Calculated properties

MnPd4PtP (space group P4/mmm) by r2SCAN meta-GGA (remark: metallic, and in good metals electrons carry most of the heat) -> electronic thermal conductivity by Wiedemann Franz at 300 K (PBEsol) 87 W/(m K), bulk over shear modulus 2.72, longitudinal sound speed 4.91 km/s, transverse sound speed 2.44 km/s, mean sound speed 2.74 km/s, Debye temperature 331 K, minimum lattice thermal conductivity 0.90 W/(m K)